{"compound": "SrLa2", "space_group": "I4/mmm", "system": "(110) surface, 5.3 Å film", "method": "DFT (PBEsol)", "workfunction [eV]": 2.83}